Simulation summary

Calculations on Pb2SSe2Sn2Te (No. 25) with PET-OMat-S (machine-learned potential) (remark: doubtful: the cell and its end members may not have kept one structure) yield a mixing enthalpy with respect to Pmm2 PbSnSeTe and Pmm2 PbSnSeS of 15.20 meV/atom.